Computed values

* reaction Al(CH3CH(CH2)CH3)2* → Al(CH3CH(CH2)CH3)* + CH3CH(CH2)CH3* on Al/Cu-terminated θ-CuAl2(101): optB88-vdW//rev-vdW-DF2 (remark: this method puts whole depositions too far uphill) reaction energy E_rxn, non-interacting separate adsorbates 0.10 eV
* H-terminated Si(110) except at the reaction site, reaction C2H4(g) → C2H4* (addition to dangling bonds; one C atom bonds to each site) at two top atoms that face each other across a trough (bare Si and bare Si), slab model with a 1.25 nm² lateral cell: rev-vdW-DF2//r2SCAN+rVV10 (remark: not checked against measurements) E_rxn (product vs. separated reactants) -2.89 eV
* reaction Si2H6* → 2 SiH3* on Ru/Si-terminated CsCl-type RuSi(110) precovered with 3.1 PF3 per nm², slab area 0.97 × 10⁻¹⁴ cm² per cell: rev-vdW-DF2 (remark: not checked against measurements; an adsorbate has partly split; it may split as it lands) reaction energy E_rxn, non-interacting separate adsorbates -0.31 eV
* LiF(100), ligand transfer F* + SiH4 → H* + SiH3F, which hands H to a top Li atom (originally bonded to 5 F), 1.18 nm² cell: ωB97M-V//r2SCAN+rVV10 (remark: not checked against measurements; the product has a lower form) ΔEr from isolated reactants to desorbed products 3.39 eV